Simulation summary

* amorphous oxide of In and Zn in the atomic ratio 5:1, In atom (bonded to 5 O; to 6 O without the defect; 3.04 Å from the defect) at interstitial H (charge +1; as a hydroxyl; nearest metals Zn at 2.4 Å, In at 2.6 Å, In at 2.7 Å, In at 2.8 Å and Zn at 2.8 Å): r2SCAN meta-GGA (remark: such values missed their lab check, which had only other elements; a learned potential made the glass) C_Q (e²qQ/h) of ¹¹⁵In 250 MHz, ηQ 0.50
* amorphous oxide of In and Ga in the atomic ratio 3:1, In atom (bonded to 6 O at 2.08 to 2.45 Å), melt-quench model no. 7, without defects: LAK on r2SCAN geometries (remark: such values missed their lab check, which had only other elements; a learned potential made the glass; the sign means little, as η is near 1) C_Q (e²qQ/h) of ¹¹⁵In -228 MHz
* amorphous In-Ga-Zn oxide (In:Ga:Zn = 3:2:1), In atom (bonded to 5 O; to 6 O without the defect; 2.38 Å from the defect) at an O vacancy holding one H (charge -1; as H on metal; the missing O was bonded to 1 In, 1 Ga and 2 Zn; nearest metals Ga at 1.8 Å, Zn at 1.8 Å, In at 2.4 Å, Zn at 2.4 Å and Ga at 2.6 Å): r2SCAN meta-GGA (remark: such values missed their lab check, which had only other elements; a learned potential made the glass; it may ionize in a larger cell; metals trap two of the electrons, and in HSE06 such forms are almost never as stable as charge +1) C_Q (e²qQ/h) of ¹¹⁵In -143 MHz, ηQ 0.56
* amorphous oxide of In and Ga in the atomic ratio 2:1, In atom (bonded to 6 O; to 5 O without the defect; 3.74 Å from the defect) at an O vacancy holding one H (charge -1; as H on metal; the missing O was bonded to 2 In and 2 Ga; nearest metals In at 1.6 Å, In at 2.0 Å, Ga at 2.2 Å, Ga at 3.0 Å and Ga at 3.3 Å): r2SCAN meta-GGA (remark: such values missed their lab check, which had only other elements; a learned potential made the glass; it may ionize in a larger cell; metals trap two of the electrons, and in HSE06 such forms are almost never as stable as charge +1; includes a lasting rearrangement of the glass) C_Q (e²qQ/h) of ¹¹⁵In 155 MHz, ηQ 0.18
* amorphous oxide of In and Zn in the atomic ratio 1:2, In atom (bonded to 5 O at 2.07 to 2.20 Å), melt-quench model no. 4, without defects: r2SCAN with semicore states (remark: such values missed their lab check, which had only other elements; a learned potential made the glass) C_Q (e²qQ/h) of ¹¹⁵In -244 MHz
* amorphous In-Ga-Zn oxide (In:Ga:Zn = 4:1:1), In atom (bonded to 6 O; 3.58 Å from the defect) at an O vacancy (charge +2; the missing O was bonded to 3 In and 1 Ga; nearest metals Ga at 2.3 Å, In at 2.6 Å, In at 2.6 Å, In at 2.6 Å and Zn at 2.7 Å): r2SCAN meta-GGA (remark: such values missed their lab check, which had only other elements; a learned potential made the glass) C_Q (e²qQ/h) of ¹¹⁵In 221 MHz, ηQ 0.44
* non-crystalline In2O3, In atom (bonded to 5 O; 3.94 Å from the defect) at interstitial H (charge +1; as a hydroxyl; nearest metals In at 2.6 Å, In at 2.7 Å, In at 2.8 Å, In at 2.9 Å and In at 2.9 Å): r2SCAN meta-GGA (remark: such values missed their lab check, which had only other elements; a learned potential made the glass) C_Q (e²qQ/h) of ¹¹⁵In 154 MHz, ηQ 0.74
* non-crystalline In–Ga–Zn oxide with [In]:[Ga]:[Zn] = 2:1:3, In atom (bonded to 6 O; 3.50 Å from the defect) at an O vacancy holding one H (charge -1; as H on metal; the missing O was bonded to 2 In and 2 Zn; nearest metals Zn at 1.5 Å, In at 1.7 Å, Zn at 2.1 Å, In at 2.5 Å and In at 3.5 Å): LAK on r2SCAN geometries (remark: such values missed their lab check, which had only other elements; a learned potential made the glass; it may ionize in a larger cell; metals trap two of the electrons, and in HSE06 such forms are almost never as stable as charge +1) C_Q (e²qQ/h) of ¹¹⁵In 105 MHz
* amorphous oxide of In and Ga in the atomic ratio 1:2, In atom (bonded to 5 O; 3.75 Å from the defect) at an O vacancy holding one H (charge -1; as H on metal; the missing O was bonded to 3 In and 1 Ga; nearest metals Ga at 1.8 Å, In at 2.2 Å, In at 2.4 Å, In at 2.7 Å and Ga at 2.8 Å): LAK on r2SCAN geometries (remark: such values missed their lab check, which had only other elements; a learned potential made the glass; metals trap two of the electrons, and in HSE06 such forms are almost never as stable as charge +1; includes a lasting rearrangement of the glass) C_Q (e²qQ/h) of ¹¹⁵In 206 MHz
* amorphous In-Ga-Zn oxide (In:Ga:Zn = 3:1:1), In atom (bonded to 5 O at 2.08 to 2.29 Å), defect-free, quenched sample 6: LAK on r2SCAN geometries (remark: such values missed their lab check, which had only other elements; a learned potential made the glass) C_Q (e²qQ/h) of ¹¹⁵In -198 MHz
* amorphous oxide of In and Zn in the atomic ratio 2:1, In atom (neighbours O at 2.05, 2.09, 2.10, 2.14 and 2.40 Å; nearest metal Zn at 2.95 Å; 3.5 Å from the defect) at interstitial H (charge +1; as a hydroxyl; nearest metals Zn at 2.4 Å, In at 2.6 Å, In at 2.8 Å, In at 2.8 Å and In at 3.4 Å): LAK on r2SCAN geometries (remark: such values missed their lab check, which had only other elements; a learned potential made the glass; includes a lasting rearrangement of the glass) C_Q (e²qQ/h) of ¹¹⁵In -249 MHz, ηQ 0.61
* amorphous In-Ga-Zn oxide (In:Ga:Zn = 1:2:1), In atom (bonded to 6 O; 3.68 Å from the defect) at interstitial H (charge -1; as H on metal; nearest metals Ga at 1.5 Å, Ga at 2.6 Å, Ga at 2.8 Å, Ga at 3.4 Å and Zn at 3.4 Å): LAK on r2SCAN geometries (remark: such values missed their lab check, which had only other elements; a learned potential made the glass; usually not the lowest form at this charge; includes a lasting rearrangement of the glass) C_Q (e²qQ/h) of ¹¹⁵In 191 MHz
* non-crystalline In–Ga–Zn oxide with [In]:[Ga]:[Zn] = 10:1:1, In atom (with a share of the trapped electrons; neighbours O at 2.15, 2.17 and 2.22 Å; nearest metal In at 2.98 Å; 1.74 Å from the defect) at an O vacancy holding one H (charge -1; as H on metal; the missing O was bonded to 4 In; nearest metals In at 1.7 Å, In at 1.9 Å, In at 2.6 Å, In at 2.6 Å and In at 4.0 Å): r2SCAN meta-GGA (remark: such values missed their lab check, which had only other elements; a learned potential made the glass; it may ionize in a larger cell; metals trap two of the electrons, and in HSE06 such forms are almost never as stable as charge +1) C_Q (e²qQ/h) of ¹¹⁵In -279 MHz, ηQ 0.65
* amorphous oxide of In and Ga in the atomic ratio 1:1, In atom (bonded to 5 O; 3.60 Å from the defect) at an O vacancy holding one H (charge -1; as H on metal; the missing O was bonded to 1 In and 3 Ga; nearest metals In at 1.5 Å, Ga at 1.7 Å, Ga at 2.1 Å, Ga at 2.7 Å and Ga at 3.0 Å): LAK on r2SCAN geometries (remark: such values missed their lab check, which had only other elements; a learned potential made the glass; metals trap two of the electrons, and in HSE06 such forms are almost never as stable as charge +1; includes a lasting rearrangement of the glass) C_Q (e²qQ/h) of ¹¹⁵In 346 MHz
* amorphous In-Ga-Zn oxide (In:Ga:Zn = 5:1:6), In atom (bonded to 6 O; 3.46 Å from the defect) at interstitial H (charge -1; as H on metal; nearest metals Zn at 1.6 Å, In at 2.6 Å, Zn at 2.7 Å, Ga at 3.1 Å and Zn at 3.1 Å): LAK on r2SCAN geometries (remark: such values missed their lab check, which had only other elements; a learned potential made the glass; usually not the lowest form at this charge; includes a lasting rearrangement of the glass) C_Q (e²qQ/h) of ¹¹⁵In -313 MHz
* low-density amorphous structure of InGaZnO4 at 5.24 grams per cubic centimetre, In atom (bonded to 5 O; 2.65 Å from the defect) at interstitial H (charge +1; as a hydroxyl; nearest metals Zn at 2.5 Å, In at 2.7 Å, Zn at 3.0 Å, Zn at 3.1 Å and Ga at 3.4 Å): HSE06 on r2SCAN geometries (remark: such values missed their lab check, which had only other elements; a learned potential made the glass; includes a lasting rearrangement of the glass) C_Q (e²qQ/h) of ¹¹⁵In -209 MHz